Simulation summary

Formula, Case, Functional, Remark, Electric quadrupole coupling constant C_Q of the ²H nucleus [MHz], Asymmetry parameter η of the electric field gradient tensor
a-InGaZnO (In:Ga:Zn = 10:1:1), "H atom (neighbours In at 1.86 Å (which has 3 O), In at 2.07 Å (5 O); nearest O at 2.54 and 2.64 Å) at an O vacancy with one H 2.5 Å away (charge -1; as H on metal; the missing O was bonded to 2 In and 1 Ga; the metals nearest to the vacant site are In at 1.4 Å, Ga at 1.6 Å, In at 2.2 Å, In at 3.2 Å and In at 3.5 Å)", HSE06 on r²SCAN geometries, "such values missed their lab check, which had only other elements; a learned potential made the glass; metals trap two of the electrons, and in HSE06 such forms are almost never as stable as charge +1", 0.037, 0.68
amorphous InGaZnO4 of low density (5.53 g/cm³), "H atom (of a hydroxyl; nearest O at 0.968 and 2.40 Å; its O has In at 2.09 Å (which has 5 O), In at 2.18 Å (5 O)) at interstitial H (charge +1; as a hydroxyl; nearest metals In at 2.5 Å, In at 2.6 Å, Ga at 2.9 Å, In at 3.2 Å and In at 3.5 Å)", HSE06 on r²SCAN geometries, "such values missed their lab check, which had only other elements; a learned potential made the glass", 0.296, 0.09
amorphous Ga2O3, "H atom (neighbours Ga at 1.49 Å (which has 3 O); nearest O at 2.08 and 2.69 Å) at interstitial H (charge -1; as H on metal; nearest metals Ga at 1.5 Å, Ga at 2.5 Å, Ga at 2.8 Å, Ga at 3.2 Å and Ga at 3.4 Å)", LAK on r²SCAN geometries, "such values missed their lab check, which had only other elements; a learned potential made the glass; usually not the lowest form at this charge", 0.099, 0.07
non-crystalline Ga-Zn oxide of metal composition Ga:Zn = 1:5, "H atom (of a hydroxyl; nearest O at 0.970 and 2.14 Å; its O has Zn at 1.98 Å (which has 4 O), Ga at 2.04 Å (5 O)) at interstitial H (charge -1; as a hydroxyl; nearest metals Zn at 2.4 Å, Zn at 2.4 Å, Zn at 2.5 Å, Ga at 2.6 Å and Zn at 2.8 Å)", LAK on r²SCAN geometries, "such values missed their lab check, which had only other elements; a learned potential made the glass; metals trap two of the electrons, and in HSE06 such forms are almost never as stable as charge +1", 0.282, 0.04
non-crystalline In-Ga oxide of metal composition In:Ga = 2:1, "H atom (neighbours In at 1.79 Å (which has 5 O), In at 1.80 Å (5 O); nearest O at 2.39 and 2.53 Å) at interstitial H (charge -1; as H on metal; nearest metals In at 1.8 Å, In at 1.8 Å, Ga at 3.0 Å, Ga at 3.1 Å and In at 3.3 Å)", LAK on r²SCAN geometries, "such values missed their lab check, which had only other elements; a learned potential made the glass; usually not the lowest form at this charge", 0.091, 0.14